RPBE on r2SCAN geometries gives the carbon recoil atom in C (space group #227) (bonded to 4 C, 184-atom cell at 0 K, kicked along [-1 -0.48 0.9], 16° from pointing at a bonded neighbour, on a line that passes 0.4 Å from the C atom 1.5 Å ahead, one trajectory after a recoil of 56.3 eV) (remark: not checked against measurements; run without spin, though a magnetic state lies lower) a stored defect energy after relaxation of 16.12 eV.